Computed values

When RaAg4S3 (space group Cmcm, #63) is calculated with r2SCAN meta-GGA, the average Bader charge of Ag is 0.32 e, the average Bader charge of Ra is 1.54 e and the average Bader charge of S is -0.94 e.
When TmBi2O4Br (space group P4/mmm, #123) is calculated with r2SCAN meta-GGA, the valence-band separation Ev1 − Ev2 is 0.73 eV.
When Hg(HF2)2 (space group Fddd, #70) is calculated with r2SCAN meta-GGA, the mh* (∥ b) is 5.6 mₑ, the effective mass of holes in the a direction is 9.7 mₑ and the mh* along c is 12 mₑ.
When ordered Cs0.5Rb1.5AgSb (space group Pm, #6) is calculated with r2SCAN + SOC, the hole-band spin splitting is 5 meV, the energy separation of the spin-split conduction bands is 0.00 meV and the k-linear conduction-band spin-splitting coefficient is 0.11 eV Å.